First-principles data

Formula	System	Theory	Remark	Result
vacuum-separated ZrO$_2$ (001) slab containing 8 cation planes and constructed from the non-centrosymmetric orthorhombic structure (space group Pca2_1)	polar direction c, 27 Å² surface cell with 1 F⁻ attached to the positive face and 1 O exchanged for F on the negative face	r²SCAN+rVV10	not checked against measurements	mean bond length in cation layer 1 (counted from the polarization's positive face) 2.077 Å; mean bond length in cation layer 2 (counted from the polarization's positive face) 2.158 Å; mean bond length in cation layer 3 (counted from the polarization's positive face) 2.150 Å; mean bond length in cation layer 4 (counted from the polarization's positive face) 2.149 Å; mean bond length in cation layer 5 (counted from the polarization's positive face) 2.149 Å; mean bond length in cation layer 6 (counted from the polarization's positive face) 2.149 Å
tetragonal (P42/nmc) Hf0.5Zr0.5O2 with Al on 6.25% of the cation sites and compensating vacancies on 1.56% of the O sites	clamped to the polar phase's (001) plane at -3% biaxial strain, in its own lowest orientation, one quasi-random Hf15Zr15Al2O63 cell	r²SCAN+rVV10	this method missed its lab check; the tetragonal cell is distorted, and is tetragonal only on average	energy relative to the polar Pca21 film -22.0 meV per formula unit
single W adatom on the Ta(110) surface whose outermost layer is one-quarter Sn	-	transition-state theory on RPBE with r²SCAN+rVV10's prefactor	not checked against measurements; the added element's arrangement is assumed; the prefactor is assumed, and may be tenfold off	rate per path of exchange with a surface atom (25 °C) 0.19 s⁻¹; rate per path of exchange with a surface atom (100 °C) 95 s⁻¹; rate per path of exchange with a surface atom (250 °C) 110000 s⁻¹; rate per path of exchange with a surface atom (400 °C) 5.5e+06 s⁻¹
bare CoSi2(111), ending in a Si-Co-Si trilayer	F atom (bonded to Si of the surface) of reacted WF6 (split into F5W (on Co and Si) and F (on Si)), coverage 0.91 per nm²	RPBE ΔSCF on r²SCAN+rVV10 geometries	not checked against measurements; other products may be lower	core-level F 1s binding-energy shift (relative to F bonded to W in gaseous WF6, after adding the adsorbate-free surface's work function) -3.61 eV